First-principles data

Calculations on hexagonal Ru3Mo(20-21) surface (space group P6_3/mmc) with r2SCAN yield a surface energy of 3.0 J/m2.
With r2SCAN, we obtain for BaMnO4 (space group Pnma) (remark: the magnetic order is undecided) a largest atomic moment of 0.80 μB and a lead of parallel spins over the best other order of 1 meV per magnetic atom.